DFT results

- gas-phase dissociation InCl2(SMe)⁺ → InCl(SMe) + Cl⁺: ωB97M-V//ωB97X-D3(BJ) (remark: not checked against measurements) energy change on dissociation at 0 K 7.60 eV
- amorphous In-Ga-Zn-O (In:Ga:Zn = 5:1:3), O atom (of a hydroxyl; neighbours In at 2.20 Å (which has 6 O), In at 2.29 Å (5 O); H at 0.982 Å; 0.98 Å from the defect) at interstitial H (charge -1; as a hydroxyl; nearest metals In at 2.5 Å, In at 2.6 Å, In at 2.6 Å, In at 2.7 Å and Zn at 3.4 Å): r2SCAN meta-GGA (remark: such values missed their lab check; a learned potential made the glass; it may ionize in a larger cell; metals trap two of the electrons, and in HSE06 such forms are almost never as stable as charge +1; includes a lasting rearrangement of the glass; the sign means little, as η is near 1) ¹⁷O C_Q 5.91 MHz, electric-field-gradient (EFG) asymmetry η 0.82
- Cl-covered Pt(111) at a coverage of 1.2 Cl atoms/nm², starting from the clean surface, 0.80 nm² cell: RPBE//r²SCAN+rVV10 (remark: r2SCAN+rVV10 missed its lab check on level shifts; r2SCAN+rVV10's magnetism here may be an artefact) electron work function 5.32 eV, ΔΦ relative to the unmodified surface -0.18 eV
- a-InZnO (In:Zn = 1:3), Zn atom (bonded to 5 O; 3.27 Å from the defect) at an O vacancy (charge 0; the missing O was bonded to 2 In and 2 Zn; nearest metals In at 1.7 Å, Zn at 2.3 Å, In at 2.5 Å, Zn at 2.6 Å and Zn at 3.1 Å): r2SCAN meta-GGA (remark: not checked against measurements; a learned potential made the glass; it may ionize in a larger cell; includes a lasting rearrangement of the glass; with the core hole its sign may differ) initial-state Zn 1s core-level shift (CLS) from the mean Zn binding energy in the defect-free film -0.59 eV, defect-induced initial-state shift in the Zn 1s binding energy of the same atom -0.37 eV
- free-standing (010) slab of polar orthorhombic (Pca21) ZrO2 with 4 cation layers, polar axis c, with 2 × (O replaced by 2 F) on each face per 27 Å² cell: r²SCAN+rVV10 (remark: not checked against measurements; it may have no barrier to the lower form; only metastable) effective coordination number in cation layer 1, counted from the surface with the higher vacuum level 6.3, effective coordination number in cation layer 2, counted from the surface with the higher vacuum level 6.8, effective coordination number in cation layer 3, counted from the surface with the higher vacuum level 6.5, effective coordination number in cation layer 4, counted from the surface with the higher vacuum level 6.6
- tetragonal molybdenum disilicide, As_{Si}: RPBE (remark: not checked against measurements) trace of the relaxation volume tensor 3.1 Å³, dE_f/dε for biaxial strain in the (001) plane, tension positive -92 meV/%, strain coefficient of the formation energy for uniaxial stress along [100], tension positive -35 meV/%
- Si(100)-(2×1), with one H on each dimer atom, cell's unreacted Si-H bonds (7, held in place) around the step Si-H* + SiMe3(NMe2) → Si-SiMe3* + HNMe2, 1.2 nm² cell: PBEsol Born charges (remark: not checked against measurements; rough, from few k-points) ΣI_IR of their stretches (before the step, E ∥ surface normal) 95 km/mol
- amorphous Al2O3 with 7.2×10¹⁴ OH/cm², reaction O-H* + Mo(MeCp)(CO)2(NO) → O-Mo(CO)2(NO)* + MeCpH (Mo(MeCp)(CO)2(NO) = dicarbonyl(methylcyclopentadienyl)(nitrosyl)molybdenum) at a full inhibitor layer of (dimethylamino)trimethylsilane (bound by SiMe3(NMe2) + H* → SiC3H9* + C2H7N; 2.7 per nm²), 1.11 nm² cell, gas at 10 Pa: transition-state theory on HSE06-D3(BJ)//r²SCAN+rVV10 (remark: not checked against measurements; from a constrained structure, not a true saddle; one patch of a glass that a learned potential made; the slab has a lower form; with estimated vibrations) log10 of the site-normalised net rate (s⁻¹) at 150 °C, parallel reactions not considered -25.3, log10 of the site-normalised net rate (s⁻¹) at 250 °C, parallel reactions not considered -20.9, log10 of the site-normalised net rate (s⁻¹) at 350 °C, parallel reactions not considered -17.9
- gaseous PtI4, name: platinum tetraiodide: binary-encounter-Bethe (BEB) theory on Hartree-Fock orbitals with an ωB97M-V threshold (remark: not checked against measurements; its ionization threshold is unsure; Hartree-Fock's electronic state may differ from DFT's) peak total electron-impact ionisation cross-section 24.9 Å², incident electron energy at maximum ionization cross section 58 eV
- CNC(CH2)NC* dissociation into CH2CNC* and CN* on O-precovered Ru(0001) (9.8 O/nm²), 1.02 nm² cell: harmonic transition-state theory on rev-vdW-DF2 (remark: this method missed its lab check on clean surfaces' barriers) decadic logarithm of the forward rate coefficient in s⁻¹ at 200 °C 1.3, decadic logarithm of the forward rate coefficient in s⁻¹ at 300 °C 3.3, decadic logarithm of the forward rate coefficient in s⁻¹ at 400 °C 4.7, lg(k_rev/s⁻¹) at 300 °C, site-normalised, unit coverages 13.1
- a shorted capacitor of polar (Pca21) Hf0.5Zr0.5O2 (111) between Ru(0001) electrodes, 6 cation planes thick, ordered alloy, hcp Ru strained to fit the film, abrupt single-domain model, polarization counted from cubic fluorite, with W in place of all the outermost cations and 1 O added for each outermost cation at its top interface, polarized toward the top interface: LDA on r²SCAN+rVV10 geometries (remark: not checked against measurements; the film became distorted at an interface) electron barrier shift ΔΦe at the upper interface (nonstoichiometric minus stoichiometric) -0.52 eV
- the gas-phase dissociation TeMe(SiH3) → Te(SiH3) + CH3: PBE0-D3(BJ)//ωB97X-D3(BJ) (remark: not checked against measurements) bond dissociation energy at 0 K 2.19 eV
- amorphous HfO2 between TaN(001) electrodes with 4.8 more O per nm², model's 3 O atoms bonded to three Hf and one Ta in the amorphous HfO2 in a stack: PBEsol on r²SCAN geometries (remark: atoms' shifts narrowly missed their lab check; one small model of the interface; the stack has a lower, rebuilt form; the shift's zero is unsure by a few tenths of an eV) average initial-state O 1s core-level shift relative to the mean line in amorphous HfO2 3 to 5.5 Å from the metal 0.08 eV, O 1s ΔBE (initial state, min) vs. the a-HfO2 average at 3–5.5 Å from the metal -0.09 eV, maximum initial-state ΔEB(O 1s) relative to the mean EB at 3–5.5 Å from the metal in amorphous HfO2 0.27 eV
- reaction Cu(acac)* + O* → Cu* + CH3C(O)2CHC(CH3)O* on Cu(111), acac: acetylacetonate: RPBE//rev-vdW-DF2 (remark: this method puts whole depositions too far uphill) reaction energy with each species adsorbed separately 1.58 eV
- adsorbed layer of Cl atoms on Al-terminated RuAl(100), 1.07 nm² cell: optB88-vdW//rev-vdW-DF2 (remark: not checked against measurements; at best metastable in rev-vdW-DF2; a forced packing, past saturation; lies above a mixture of thinner and denser layers in rev-vdW-DF2) mean formation energy per adsorbate at 13.0 per nm², against Cl2(g) -1.56 eV
- α-cristobalite SiO2 (101) with silanol number αOH = 4.9 nm⁻² (single silanols), C atom (in C3H8AlO2; bonded to 3 H and C; one of 2 alike) of the adsorbed product of the step O-AlMe(OiPr)* + H2O → O-Al(OH)(OiPr)* + CH4 (earlier: AlMe2(OiPr) monomer binds at O-H and loses Me as CH4), coverage 0.61 per nm²: r²SCAN on r²SCAN+rVV10 geometries (remark: the product may have lower forms) initial-state Bader charge of C (no core hole) 0.04 e, C Bader charge (core-hole state, incl. hole charge) -1.09 e, Bader electron gain ΔN of the adsorbate in response to core ionization (overestimates the transferred charge) 0.06